{"formula": "TiRuBr₆", "sg": "P3̄1m, No. 162", "case": "+0.5% biaxial strain in the (0001) plane", "xc": "r2SCAN+rVV10", "calculated min. direct gap [eV]": 0.875}
{"formula": "Al₂B₄N₃As₃", "sg": "Amm2, No. 38", "xc": "r2SCAN+D3(BJ)", "unit-cell edge length a [Å]": 6.663, "cell parameter along the b axis [Å]": 3.158, "c-axis length [Å]": 16.49, "calculated density [g/cm^3]": 3.484, "mean nearest-neighbour (NN) spacing [Å]": 1.697}
{"formula": "RuPtCuAl", "sg": "F4̄3m, No. 216", "xc": "PBEsol", "remark": "doubtful: the average over energy may be far from the value at the Fermi level itself, and can even change the other way", "density of states N(E) averaged over approximately E_F ± 0.2 eV [states/eV per atom]": 1.298}
{"formula": "SnPt4S7Se3", "sg": "P3m1", "case": "at 1.5 GPa", "xc": "rev-vdW-DF2", "density of states N(E) averaged over approximately E_F ± 0.4 eV [states/eV per atom]": 0.163}